Simulation summary

## TaRuCoPt (space group No. 47)
r²SCAN results
a: 3.747 Å
b: 3.772 Å
lattice parameter c: 3.953 Å
crystal density: 15.93 g/cc
mean nearest-neighbour distance: 2.659 Å

## Sr3MoO6 (space group No. 12), at 10 GPa
HSE06 results
a: 9.806 Å
b: 5.708 Å
lattice parameter c: 5.878 Å
crystal density: 5.511 g/cc
mean nearest-neighbour distance: 2.047 Å
min. O–1NN distance: 1.890 Å

## Ti3ZrS3Se5 (space group Cm), at 8 GPa
r2SCAN+D3(BJ) results
a: 22.81 Å
b: 3.445 Å
lattice parameter c: 5.959 Å
crystal density: 5.330 g/cc
mean nearest-neighbour distance: 2.451 Å
min. S–1NN distance: 2.384 Å

## Sn2Sb2Te3S2 (space group No. 8), (100)-plane biaxial strain: -1.5%
r²SCAN results
a: 13.67 Å
b: 5.923 Å
lattice parameter c: 9.502 Å
crystal density: 5.534 g/cc
mean nearest-neighbour distance: 2.756 Å